Computed values

Compound	Space group	Theory	Formation enthalpy [eV atom⁻¹]
Hf2Sb3Te	Cm, #8	r²SCAN	-0.57
La3GaGe3	Imm2	r²SCAN	-0.88